Simulation summary

| formula | space group | method | atomic volume [Å3/atom] |
|---|---|---|---|
| orthorhombic Cu₂AgRh | Pmm2 | WC | 13.4 |